Calculated properties

gaseous SiMe3(O2CH), name: (formato)trimethylsilane
functional: ωB97M-V//ωB97X-D3(BJ)
remark: the ion is at best metastable
C 2p weight in the excess-electron MO of the relaxed anion: 52 %
O 2p weight in the excess-electron MO of the relaxed anion: 31 %
C 2s weight in the excess-electron MO of the relaxed anion: 7 %
H 1s weight in the excess-electron MO of the relaxed anion: 4 %
rms radius of the added electron's orbital at the anion equilibrium geometry: 1.6 angstrom

gaseous CH2CN, name: cyanomethyl radical
functional: ωB97M-V//ωB97X-D3(BJ)
C 2p weight in the excess-electron MO of the relaxed anion: 70 %
N 2p weight in the excess-electron MO of the relaxed anion: 27 %
rms radius of the added electron's orbital at the anion equilibrium geometry: 1.7 angstrom

gaseous CHCl, name: chloromethylene
functional: ωB97M-V//ωB97X-D3(BJ)
C 2p weight in the excess-electron MO of the relaxed anion: 86 %
Cl 3p weight in the excess-electron MO of the relaxed anion: 12 %
rms radius of the added electron's orbital at the anion equilibrium geometry: 1.5 angstrom